Calculated properties

(101)-oriented α-cristobalite SiO2 with a single-silanol surface concentration of 4.9 × 10¹⁴ cm⁻², O atom (bonded to C and Sn; accepting an H bond from O; one of 4 alike) of intact adsorbed Sn(OMe)4, surface coverage 0.61 nm⁻² / r2SCAN on r2SCAN+rVV10 geometries / Bader charge of O (ground state) -1.20 e / Bader charge of O (with the core hole, counting its charge) -0.71 e / adsorbate's gain of Bader electrons with the core hole (which overstates the charge transfer) 0.12 / range of the initial-state O 1s shifts over the like atoms (highest less lowest) 0.41 eV
clean (001) surface of C54-phase TiSi2 compared with an amorphous SiO2 surface bearing 4.1 OH/nm², initial uptake of MoO2Br2 with no inhibitor, gas-phase precursor at a pressure of 10 Pa / transition-state theory on rev-vdW-DF2//r2SCAN+rVV10 (no better than guessing on published processes) (remark: this method missed its lab check on sticking probabilities; first steps on ideal surfaces, not a film's selectivity; one patch of a glass that a learned potential made; the limits are for a further step that takes 1 s or no time; the slab has a lower form; this approach missed its lab check on selectivity; uptake on TiSi2(001) may be too high) / lower limit of log10 of the uptake rate on TiSi2(001) over that on SiO2 (250 °C) 3.4 / lower limit of log10 of the uptake rate on TiSi2(001) over that on SiO2 (400 °C) 3.8 / lower limit of log10 of the uptake rate on TiSi2(001) over that on SiO2 (550 °C) 4.0 / upper limit of log10 of the uptake rate on TiSi2(001) over that on SiO2 (250 °C) 6.5 / upper limit of log10 of the uptake rate on TiSi2(001) over that on SiO2 (400 °C) 6.2 / upper limit of log10 of the uptake rate on TiSi2(001) over that on SiO2 (550 °C) 6.0
unterminated a-InGaZnO4 slab, etch step *ZnBr + HBr(g) → *ZnBr-Br + H (on 1 O) (HBr splitting its H-Br bond; once the site has reacted with 1 HBr), at a site with one Zn that starts bonded to O at 1.95, O at 2.03, O at 2.04 and Br at 2.41 Å, 1.16 nm² cell / transition-state theory on rev-vdW-DF2//r2SCAN+rVV10 (remark: not checked against measurements; a barrierless path may exist; one patch of a glass that a learned potential made) / log10 of the rate of crossing the barrier in s⁻¹ (from the gas at 1 Torr, per free site, 600 °C) 3.9
SrAl2H2 (P-3m1), r2SCAN-optimized geometry / r2SCAN + spin-orbit coupling / mean Fermi velocity 5.37 ×10⁵ m/s
the gas-phase ion-pair formation e⁻ + Ga(CF3)2 → Ga(CF3)⁺ + CF3⁻ + e⁻ / ωB97M-V//ωB97X-D3(BJ) (remark: not checked against measurements) / thermochemical threshold energy at 0 K 7.82 eV
C (Fd-3m), Te on C's site, charge -1, 1 unpaired electron, Te relaxed off the site, no free-carrier scattering, 1e20 defects/cm³ / r2SCAN + T-matrix and Boltzmann transport (remark: this method missed its lab check on dopants that give free carriers; leaves out scattering by the defect's spin or reorientation) / mean phonon-defect scattering rate from the force-constant change alone (4 THz) 0.43 ns⁻¹ / mean phonon-defect scattering rate from the force-constant change alone (6 THz) 2.5 ns⁻¹ / mean phonon-defect scattering rate from the force-constant change alone (8 THz) 11 ns⁻¹ / mean phonon-defect scattering rate from the force-constant change alone (12 THz) 190 ns⁻¹ / mean phonon-defect scattering rate from the force-constant change alone (16 THz) 180 ns⁻¹ / mean phonon-defect scattering rate from the force-constant change alone (24 THz) 180 ns⁻¹
Ru(0001), with a quarter layer of O in hcp hollows (2×2), S atom (in C6H5S; bonded to C, and to 2 Ru of the surface) of reacted PhSH (split into C6H5S (on O and Ru) and H (on Ru)), coverage 0.99 per nm² / PBEsol ΔSCF on r2SCAN+rVV10 geometries (remark: not checked against measurements; other products may be lower) / core-level S 2p3/2 binding-energy shift (relative to S bonded to H and C in gaseous PhSH, after adding the adsorbate-free surface's work function) -1.82 eV
the aqueous equilibrium [Al(H2O)6]³⁺ + C6H15NO3 ⇌ [Al(C6H16NO3)(OH)(H2O)4]³⁺ + H2O, ligand, in any protonation state: triethanolamine / ωB97M-V/C-PCM//B3LYP-D4 with no outer waters (remark: the same calculation in ωB97M-V/SMD missed its lab check) / log10 of the binding constant at 25 °C 14.5
activated complex for oxygen diffusion into the (111) face of NiSi terminated by nickel and silicon, axes b < a < c, the most weakly bound atom of an adsorbed layer of 5.2 O atoms/nm² (4 per cell), with the others left on the surface, between its most stable site on the surface and that up to 2.15 Å deep / rev-vdW-DF2 (remark: the layer reconstructs the surface, and other reconstructions may be lower; the saddle leads to a state with a displaced host atom) / height of O above the clean surface's top atoms -0.02 Å / distance from O to the nearest Si 1.77 Å / distance from O to the nearest Ni 2.04 Å / distance from O to the nearest other O of the layer 2.37 Å / Bader charge of O -1.51 e
CH2CCCHCHC adsorbed on Ir(211) / rev-vdW-DF2 / shortest bond from adsorbate C to surface Ir 1.97 Å / longest C-C bond length within the adsorbate 1.52 Å
ordered Hf0.5Zr0.5O2 (Pc), Zr vacancy (V_Zr), polar orthorhombic phase, Hf and Zr in alternate (001) planes, charge -2, atom: O with 1 O at 1.49 Å, 1 Zr at 2.13 Å and 2 Hf at 2.22 to 2.80 Å, 2.1 Å from the defect / r2SCAN ΔSCF (remark: such values missed their lab check) / core-level O 1s binding-energy shift (relative to the same site in the perfect crystal) 1.86 eV / core-level O 1s binding-energy shift (relative to the mean over O's sites in the perfect crystal) 1.64 eV / initial-state part of the O 1s shift (relative to the same site in the perfect crystal) 1.76 eV / final-state (screening) part of the O 1s shift (relative to the same site in the perfect crystal) 0.10 eV
fluorinated monoclinic HfO2(-111), with 18.3 F per nm², ligand transfer F* + SiCl4 → Cl* + SiFCl3, which hands Cl to a top Hf atom (originally bonded to 5 F and 3 O), 1.31 nm² cell / HSE06-D3(BJ)//r2SCAN+rVV10 (remark: not checked against measurements; the starting site has a lower form; the surface is metastable, as it has a lower form) / adsorption energy before reaction (negative if bound) -0.58 eV / reaction energy (from the separated reactants to the adsorbed products, before desorption) -0.26 eV / reaction energy (from the separated reactants to the separated products, in the surface's lowest form found) -0.16 eV
InP, vacancy–vacancy defect pair (V_In–V_P), charge +1, spin 1/2, about Cs symmetry, nucleus: P with 4 In at 2.56 Å, 4.09 Å from the atom with the most spin, mean of 2 alike / HSE06 (remark: the isotropic part lacks core polarization) / principal ³¹P hyperfine value (smallest in size) 10.5 MHz / principal ³¹P hyperfine value (middle in size) 11.1 MHz / principal ³¹P hyperfine value (largest in size) 60.2 MHz
Si, Mn diffusing interstitially, path: the lowest for long-range travel, charge +1 / HSE06 / migration barrier 0.61 eV
the asymmetric 35.4° grain boundary (1 -4 1)/(-11 -4 5) (Σ27) in CsCl-type RuAl / PBEsol (remark: not checked against measurements) / grain boundary energy 1.78 J/m²
MoOCl3 adsorbed on O-precovered Mo(110) with 5.3 O atoms per nm², A = 1.12 nm² / optB88-vdW//rev-vdW-DF2 (remark: the same calculation in rev-vdW-DF2 missed its lab check on clean surfaces; it may split as it lands; an adsorbed state may be short-lived) / change in adsorption energy from the clean surface (positive if weaker) 1.07 eV
Pb–F bond cleavage on electron attachment to gas-phase PbF giving F⁻ and neutral Pb / ωB97M-V//ωB97X-D3(BJ) (remark: not checked against measurements; an atom's spin-orbit lowering may be too small) / thermochemical threshold energy at 0 K 0.80 eV
stack of α-In2Se3-type Ga2Se3 (fourfold side down), α-In2Se3-type Ga2Se3 (fourfold side down) and α-In2Se3-type Ga2Se3 (fourfold side up) (bottom to top) in AbBcA BcCaB CbAaC stacking, bottom-up stacking notation, uppercase anions / HSE06 on r2SCAN+rVV10 geometries (remark: not checked against measurements) / valence band maximum relative to the vacuum above (at 0.32 of the way from Γ to M) -5.246 eV / share of the valence band maximum on layer 1 from the bottom 0.00 % / share of the valence band maximum on layer 2 from the bottom 66 % / share of the valence band maximum on layer 3 from the bottom 34 % / conduction band minimum relative to the vacuum above (at Γ) -4.651 eV / share of the conduction band minimum on layer 1 from the bottom 95 %
MgO in the rock-salt structure, (111)-oriented film under +1% biaxial strain, space group R-3m, pseudocubic setting with a ≤ b ≤ c / PBEsol (remark: the same calculation in PBEsol on the r2SCAN+rVV10 structure missed its lab check) / optical permittivity along a 3.20 / optical permittivity along b 3.20 / optical permittivity along c 3.20
β-Si3N4(0001) with 6.0 OH and 6.0 NH per nm², tris(acetylacetonato)ruthenium adsorbed, 1.50 nm² cell / transition-state theory on rev-vdW-DF2//r2SCAN+rVV10 (remark: not checked against measurements; a lower, reacted state exists; the slab has a lower form) / log10 of the rate constant of molecular desorption in s⁻¹ (150 °C) 11.6
a single Rh adatom at an A step (with a square microfacet) of Cu(111) / transition-state theory on RPBE with r2SCAN+rVV10's prefactor (remark: the same calculation in r2SCAN+rVV10 missed its lab check on barriers; the adatom is metastable, as it's lower once it enters or rearranges the surface; only a scale, as the barrier is under 3 kT) / rate per path of hopping on the terrace (100 °C) 1.3e+11 s⁻¹ / rate per path of hopping on the terrace (250 °C) 2.8e+11 s⁻¹ / rate per path of hopping on the terrace (400 °C) 4.5e+11 s⁻¹
amorphous In-Ga-Zn oxide (In:Ga:Zn = 1:3:6), O atom (bonded to 2 In, 1 Ga and 1 Zn; 2.98 Å from the defect) at an O vacancy (charge 0; the missing O was bonded to 1 In, 2 Ga and 1 Zn; nearest metals Ga at 1.6 Å, Ga at 1.7 Å, Zn at 1.8 Å, In at 2.8 Å and Ga at 3.2 Å) / r2SCAN (remark: such values missed their lab check; a learned potential made the glass) / quadrupole coupling C_Q of ¹⁷O -2.62 MHz / field-gradient asymmetry η 0.64
ScOsB2 (Pnma), r2SCAN-relaxed structure, b < a < c / r2SCAN + spin-orbit coupling / mean Fermi velocity 2.18 ×10⁵ m/s
amorphous In-Ga-Zn-O (In:Ga:Zn = 1:4:1), O atom (bonded to 1 In, 1 Ga and 1 Zn; 3.60 Å from the defect) at an O vacancy holding two H (charge +2; as one H on metal and a hydroxyl; the missing O was bonded to 1 In and 2 Ga; nearest metals Ga at 1.6 Å, Ga at 2.0 Å, In at 2.6 Å, Ga at 3.2 Å and Ga at 3.3 Å) / LAK on r2SCAN geometries (remark: such values missed their lab check; a learned potential made the glass) / quadrupole coupling C_Q of ¹⁷O 4.83 MHz
bare (-111) surface of the monoclinic polymorph of ZrO2, ordered monolayer of the sulfonic acid C12H26O3S (R-SO3H → RSO3* + H*, R = dodecyl, H* on a surface anion) / r2SCAN+rVV10 on rev-vdW-DF2 geometries (remark: not checked against measurements; a small difference, which magnifies errors) / reaction energy per added molecule (on going from 2.25 to 4.51 per nm², negative if favourable) -2.6 eV
BPSG oxide with atomic ratios B/Si = 3/14 and P/Si = 2/14 (simulation cell Si28B6P4O75), reaction B-O + HF → B-F + H-O of one molecule with one B-O bond, attack on B in one BO3 unit, breaking a representative 1.35 Å bond to the O that bridges 1 B and 1 Si at 142° / r2SCAN+rVV10 (remark: this method missed its lab check on reaction energies; the glass is a bond-switching model) / reaction energy (from the free gas and the empty glass, negative if favourable) -0.42 eV
amorphous In-Ga oxide (In:Ga = 1:1), In atom (bonded to 5 O; 3.63 Å from the defect) at an O vacancy holding two H (charge 0; as two H on metals; the missing O was bonded to 1 In and 2 Ga; nearest metals Ga at 1.9 Å, Ga at 2.0 Å, In at 2.2 Å, In at 3.5 Å and Ga at 3.7 Å) / r2SCAN (remark: not checked against measurements; a learned potential made the glass; with the core hole its sign may differ) / initial-state In 1s binding-energy shift (relative to its element's mean in the defect-free film) -0.16 eV / initial-state In 1s binding-energy shift (relative to the same atom without the defect) -0.02 eV
Pu2C3-type Y2C3, r2SCAN-optimized geometry / r2SCAN + spin-orbit coupling / ballistic conductance per area (across the (001) plane) 0.131 ×10¹⁵ S/m² / ballistic conductance per area (across the (110) plane) 0.134 ×10¹⁵ S/m² / ballistic conductance per area (across the (111) plane) 0.138 ×10¹⁵ S/m²
polar orthorhombic (Pca21) Hf0.5Zr0.5O2 with Si on 6.25% of the cation sites, (001) film at -3% biaxial strain, one quasi-random Hf15Zr15Si2O64 cell, uniform polarization reversal with the polar and spacer layers swapping roles / r2SCAN (remark: the same calculation in r2SCAN+rVV10 missed its lab check; real films switch at far lower fields) / intrinsic coercive field from the path's steepest slope (forward) 17.1 MV/cm / intrinsic coercive field from the path's steepest slope (backward) 14.8 MV/cm
Sr-doped tetragonal (P42/nmc) HfO2 with Sr on 3.12% of cation sites and compensating vacancies on 1.56% of O sites, fully relaxed, single Hf31SrO63 SQS / LDA (remark: the same calculation in r2SCAN+rVV10 missed its lab check; the tetragonal cell is distorted, and is tetragonal only on average) / mean static permittivity (at fixed strain) 29.8 / lowest principal static permittivity (at fixed strain) 24.3 / middle principal static permittivity (at fixed strain) 30.2 / highest principal static permittivity (at fixed strain) 34.9
the reaction SiF4* → SiF3* + F* on Si-terminated MnP-type RhSi(011) (axes b < a < c) / optB88-vdW//rev-vdW-DF2 (remark: the same calculation in rev-vdW-DF2 missed its lab check) / activation barrier from the adsorbed reactant 0.74 eV / energy of the transition state relative to the gas-phase reactant 0.42 eV
gaseous Si(SiCl3)⁻, triplet, anion of: (trichlorosilyl)silicon / PBE0-D3(BJ)//ωB97X-D3(BJ) (remark: the singlet is spin-contaminated, so the true gap is probably about twice this) / electronic energy of the singlet relative to the triplet 0.22 eV